Calculated properties

GGA-PBEsol run on Lu2Si4TaNbO16 in P-4m2 finished: B0 = 223 GPa
PET-OMat-S (machine-learned potential) run on Fe2NiAl3 in P-3m1, trigonal finished: B0 = 171 GPa
PET-OMat-S (machine-learned potential) run on Hf2TiC3 in P-3m1 finished: B0 = 232 GPa
PET-OMat-S (machine-learned potential) run on ThGeSe in I4/mmm, tetragonal finished: B0 = 87 GPa
GGA-PBEsol run on ordered Cd0.5Mg0.5Se in Pmc21, orthorhombic finished: B0 = 50 GPa
GGA-PBE run on CuAu-ordered GaSb0.5As0.5 in P-4m2, tetragonal finished: B0 = 51 GPa
GGA-PBEsol run on WMoN2 in P3m1 finished: B0 = 302 GPa
GGA-PBEsol run on SiGe5C6 in P31m finished: B0 = 192 GPa
SevenNet-0 (machine-learned potential) run on In3Al3Sb2PAs3 in P31m finished: B0 = 53 GPa
GFN1-xTB (tight binding) run on Al2Ga4P3As3 in Cm finished: B0 = 59 GPa
GGA-PBEsol run on GaAl3Sb3As in Amm2, orthorhombic finished: B0 = 56 GPa
GGA-PBEsol run on FeCoPtNi in Pmmm, orthorhombic finished: B0 = 231 GPa